First-principles data

Q: What does r²SCAN give for PaGe in Fm3̄m?
A: The phonon-limited resistivity at room temperature along the most conductive direction (r2SCAN) is 18.92 μΩ-cm, the r2SCAN electrical resistivity anisotropy ratio (max/min) is 1, the ρ_ph(77 K) from Ziman's formula with r2SCAN is 3.37 μΩ-cm, the phonon-limited (1/ρ)(dρ/dT) at room temperature from r2SCAN is 0.35 % per K, the r2SCAN Drude scattering time τ at room temperature is 23.4 fs and the intraband plasma energy at the r2SCAN level is 3.33 eV.

Task: estimate the r²SCAN result for LaPt in Cmcm.
Answer: phonon-limited resistivity at room temperature along the most conductive direction (r2SCAN) 13.74 μΩ-cm, r2SCAN electrical resistivity anisotropy ratio (max/min) 1.83, electron-phonon resistivity at 77 K in the Ziman approximation 3.98 μΩ-cm, phonon-limited (1/ρ)(dρ/dT) at room temperature from r2SCAN 0.34 % per K, r2SCAN Drude scattering time τ at room temperature 9.5 fs and intraband plasma energy at the r2SCAN level 5.33 eV

Task: estimate the r²SCAN result for LaIrSi₃ in I4mm.
Answer: phonon-limited resistivity at room temperature along the most conductive direction (r2SCAN) 25.40 μΩ-cm, r2SCAN electrical resistivity anisotropy ratio (max/min) 1.1, ρ_ph(77 K) from Ziman's formula with r2SCAN 3.20 μΩ-cm, temperature coefficient of resistivity (TCR) due to electron-phonon scattering at room temperature 0.39 % per K, r2SCAN Drude scattering time τ at room temperature 10.9 fs and intraband plasma energy at the r2SCAN level 4.07 eV

Task: estimate the r²SCAN result for zinc blende palladium hydride.
Answer: phonon-limited resistivity at room temperature along the most conductive direction (r2SCAN) 6.93 μΩ-cm, r2SCAN electrical resistivity anisotropy ratio (max/min) 1, ρ_ph(77 K) from Ziman's formula with r2SCAN 1.26 μΩ-cm, temperature coefficient of resistivity (TCR) due to electron-phonon scattering at room temperature 0.44 % per K, r2SCAN Drude scattering time τ at room temperature 12.8 fs and intraband plasma energy at the r2SCAN level 7.41 eV

Q: What does r²SCAN give for ZrZnAl₂ in P4/mmm?
A: The phonon-limited resistivity at room temperature along the most conductive direction (r2SCAN) is 5.84 μΩ-cm, the r2SCAN electrical resistivity anisotropy ratio (max/min) is 1.18, the ρ_ph(77 K) from Ziman's formula with r2SCAN is 0.66 μΩ-cm, the phonon-limited (1/ρ)(dρ/dT) at room temperature from r2SCAN is 0.39 % per K, the r2SCAN Drude scattering time τ at room temperature is 23.7 fs and the intraband plasma energy at the r2SCAN level is 5.63 eV.

Q: What does r²SCAN give for MgRh₂Tl in Fm3̄m?
A: The phonon-limited resistivity at room temperature along the most conductive direction (r2SCAN) is 5.27 μΩ-cm, the r2SCAN electrical resistivity anisotropy ratio (max/min) is 1, the ρ_ph(77 K) from Ziman's formula with r2SCAN is 0.94 μΩ-cm, the phonon-limited (1/ρ)(dρ/dT) at room temperature from r2SCAN is 0.35 % per K, the τ_Drude(300 K) is 34.2 fs and the intraband plasma energy at the r2SCAN level is 5.21 eV.

Task: estimate the r²SCAN result for KRh₂P₂ in I4/mmm.
Answer: phonon-limited resistivity at room temperature along the most conductive direction (r2SCAN) 13.56 μΩ-cm, r2SCAN electrical resistivity anisotropy ratio (max/min) 20.79, electron-phonon resistivity at 77 K in the Ziman approximation 2.38 μΩ-cm, phonon-limited (1/ρ)(dρ/dT) at room temperature from r2SCAN 0.39 % per K, r2SCAN Drude scattering time τ at room temperature 20.0 fs and intraband plasma energy at the r2SCAN level 3.51 eV

Task: estimate the r²SCAN result for ThRh₂B₂C in I4/mmm.
Answer: phonon-limited resistivity at room temperature along the most conductive direction (r2SCAN) 11.67 μΩ-cm, r2SCAN electrical resistivity anisotropy ratio (max/min) 1.23, ρ_ph(77 K) from Ziman's formula with r2SCAN 1.71 μΩ-cm, phonon-limited (1/ρ)(dρ/dT) at room temperature from r2SCAN 0.41 % per K, r2SCAN Drude scattering time τ at room temperature 19.1 fs and intraband plasma energy at the r2SCAN level 4.39 eV